Compound, Case, Functional, Remark, ΔE‡ relative to the separated reactants [eV], Reaction barrier from the adsorbed state [eV], "ETS(inhibited) − ETS(uninhibited), each at its best site [eV]"
clean (0001) surface of ruthenium, "reaction Ti(NMe2)4 → Ti(NMe2)3* + NMe2* (Ti(NMe2)4 = tetrakis(dimethylamido)titanium) at a full inhibitor layer of acetic acid (bound by AcOH → C2H3O2* + ½ H2; 7.6 per nm²), less one molecule per cell,, 1.57 nm² cell", rev-vdW-DF2//r2SCAN+rVV10, "not checked against measurements; a surface atom is drawn up, over an unknown barrier; from a constrained structure, not a true saddle", 5.93, 6.42, 8.24
amorphous HfO2 film surface with an areal OH density of 6.7/nm², "reaction O-H* + Ru(tmm)(CO)3 → O-Ru(CO)3(tmm·H)* (Ru(tmm)(CO)3 = tricarbonyl(trimethylenemethane)ruthenium) at a full inhibitor layer of ethanol (bound by EtOH + OH* → C2H5O* + H2O; 5.9 per nm²), less one molecule per cell,, 1.19 nm² cell", HSE06-D3(BJ)//r2SCAN+rVV10, "not checked against measurements; from a constrained structure, not a true saddle; one patch of a glass that a learned potential made", 1.75, 2.43, 1.35